Crystal  Symmetry  Case  Method  Remark  Result
amorphous Ga2O3  -  O atom (bonded to 3 Ga; 3.30 Å from the defect) at an O vacancy (charge 0; the missing O was bonded to 4 Ga; nearest metals Ga at 1.2 Å, Ga at 1.7 Å, Ga at 2.2 Å, Ga at 2.5 Å and Ga at 3.5 Å)  DFT-r2SCAN  such values missed their lab check; a learned potential made the glass  ¹⁷O quadrupolar coupling constant C_Q 5.41 MHz; η (EFG) 0.49
monoclinic HfO2  P21/c  C on O's site next to Ta on Hf's site, charge -2, spin 1/2, on the O site with 4 Hf at a mean 2.20 Å, about C1 symmetry, nucleus: Hf with 6 O at 2.06 to 2.27 Å and 1 C at 2.19 Å, 3.42 Å from the atom with the most spin  DFT-HSE06  hardly checked against measurements for such a metal; the isotropic part lacks core polarization  isotropic hyperfine coupling constant of ¹⁷⁷Hf 12.0 MHz; dipolar ¹⁷⁷Hf hyperfine coupling constant T (A∥ = a_iso + 2T) -0.94 MHz